Q: What does PBEsol give for MgZr₃As (Pm3̄m)?
A: The average volume per atom is 25 Å³ per atom.

Q: What does vdW-DF3-opt1 give for NbZr₂S₃Te₃ (Cm)?
A: The average volume per atom is 25 Å³ per atom.

Task: estimate the SevenNet-0 (machine-learned potential) result for Pb₂SnSe₂Te (P3̄m1) ((101̄0)-plane biaxial strain: +4.5%, cell clamped out of plane) (remark: without LO-TO splitting).
Answer: top zone-centre optical mode 132 1/cm

Task: estimate the r²SCAN result for In₂CoNiSb₂ (R3m) ((101̄0)-plane biaxial strain: +1%, cell clamped out of plane).
Answer: average nearest-neighbor distance 2.673 Å, smallest first-neighbour distance of cobalt 2.667 Å and d_max from Co to its first coordination shell 2.685 Å

Q: What does r²SCAN give for InGa4N2As3 (R3m)?
A: The density of states N(E) averaged over approximately EF ± 0.2 eV is 0.077 states/eV per atom.

Task: estimate the PBEsol+D3(BJ) result for Mg4CdSSe4 (Imm2).
Answer: mh* (harmonic average over directions) 0.449 m_0

Q: What does MACE-MPA-0 (machine-learned potential) give for Li2AgSbS4 (I-42m)?
A: The B0 is 32 GPa.

Task: estimate the PET-OMAD-S (machine-learned potential) result for Zr₄CuGa (I422).
Answer: B0 100 GPa

Task: estimate the LDA result for ScAlCO (R3̄m).
Answer: formation energy per atom -1.9 eV/atom

Measurements on unstrained ZnSnAs2 (high-temperature) find a band gap of 0.7 eV (298 K, approximate).
Task: estimate the HSE06 result for ZnSnAs₂ (P4̄m2) (using the ZnSnP₂ cell parameters).
Answer: theoretical energy gap 0.9 eV

Q: What does r²SCAN give for Ga7NSb6 (I-4m2)?
A: The density of states N(E) averaged over approximately EF ± 0.4 eV is 0.101 states/eV per atom.

Task: estimate the LDA result for CaZn₂Si₂ (I4/mmm).
Answer: density of states N(E) averaged over approximately EF ± 0.4 eV 0.220 states/eV per atom